DFT results

Crystal & Theory & Remark & Result \\
\hline
silver niobate/calcium stannate interface on a (001) AgNbO3 substrate & a dielectric-dependent hybrid+SOC & this method failed a lab check: barrier for electrons & conduction band offset E_c(CaSnO3) − E_c(AgNbO3) 1.28 eV \\
Ga0.875Al0.125As/Al0.5625In0.4375P interface on a (001) GaAs substrate & HSE06+SOC & - & conduction band offset E_c(Al0.5625In0.4375P) − E_c(Ga0.875Al0.125As) -0.00465 eV; valence band offset E_v(Ga0.875Al0.125As) − E_v(Al0.5625In0.4375P) 0.742 eV; calculated energy gap of Ga0.875Al0.125As 1.44 eV; calculated energy gap of Al0.5625In0.4375P 2.18 eV \\
β-Al0.5In0.25Ga1.25O3/β-Ga0.5Al1.5O3 interface on a (001) β-Al0.5Ga1.5O3 substrate & a dielectric-dependent hybrid+SOC & - & conduction band offset E_c(β-Ga0.5Al1.5O3) − E_c(β-Al0.5In0.25Ga1.25O3) 1.14 eV; calculated energy gap of β-Al0.5In0.25Ga1.25O3 5.24 eV; calculated energy gap of β-Ga0.5Al1.5O3 6.75 eV \\
In0.25Al0.375Ga0.375As/Ga0.9375Al0.0625As interface on a (001) GaAs substrate & HSE06+SOC & - & conduction band offset E_c(Ga0.9375Al0.0625As) − E_c(In0.25Al0.375Ga0.375As) -0.0745 eV; valence band offset E_v(In0.25Al0.375Ga0.375As) − E_v(Ga0.9375Al0.0625As) -0.0688 eV; calculated energy gap of In0.25Al0.375Ga0.375As 1.52 eV; calculated energy gap of Ga0.9375Al0.0625As 1.37 eV \\
GaAs0.25Sb0.75/AlAs on In0.3Ga0.7As(110) & HSE06+SOC & - & conduction band offset E_c(AlAs) − E_c(GaAs0.25Sb0.75) 0.0673 eV; valence band offset E_v(GaAs0.25Sb0.75) − E_v(AlAs) 1.36 eV; calculated energy gap of GaAs0.25Sb0.75 0.469 eV; calculated energy gap of AlAs 1.90 eV \\
Al0.625Ga0.375As0.25Sb0.75/indium phosphide interface on a (001) InP substrate & HSE06+SOC & - & conduction band offset E_c(InP) − E_c(Al0.625Ga0.375As0.25Sb0.75) -0.678 eV; valence band offset E_v(Al0.625Ga0.375As0.25Sb0.75) − E_v(InP) 0.860 eV; calculated energy gap of Al0.625Ga0.375As0.25Sb0.75 1.20 eV; calculated energy gap of InP 1.38 eV \\
gallium antimonide/Al0.6875In0.3125As interface on a (001) In0.625Al0.375As substrate & HSE06+SOC & - & conduction band offset E_c(Al0.6875In0.3125As) − E_c(GaSb) -0.142 eV; valence band offset E_v(GaSb) − E_v(Al0.6875In0.3125As) 1.07 eV; calculated energy gap of GaSb 0.688 eV; calculated energy gap of Al0.6875In0.3125As 1.62 eV \\
Ga0.5625In0.4375As/Al0.625Ga0.375As0.6875Sb0.3125 interface on a (001) In0.25Al0.75As substrate & HSE06+SOC & - & conduction band offset E_c(Al0.625Ga0.375As0.6875Sb0.3125) − E_c(Ga0.5625In0.4375As) 0.837 eV; valence band offset E_v(Ga0.5625In0.4375As) − E_v(Al0.625Ga0.375As0.6875Sb0.3125) -0.0236 eV; calculated energy gap of Ga0.5625In0.4375As 0.743 eV; calculated energy gap of Al0.625Ga0.375As0.6875Sb0.3125 1.56 eV \\